First-principles data

cubic rhenium ditelluride (Pa3̄) by LDA (VWN) (remark: doubtful: it includes the strain energy of another functional's geometry) => energy relative to the 2H phase 1.79 meV atom⁻¹